Simulation summary

According to PBEsol + defect scattering theory, Ni on Si's site in NbSi2 (P6222) (remark: not checked against measurements) has an isotropic average of the dilute-limit defect resistivity per at.% of 49.0 μΩ cm per at.%.

According to LAK + defect scattering theory, a Mg dopant on a Ni site (Mg_{Ni}) in NiSi (Pnma) (remark: not checked against measurements) has an isotropic average of the dilute-limit defect resistivity per at.% of 15.2 μΩ cm per at.%.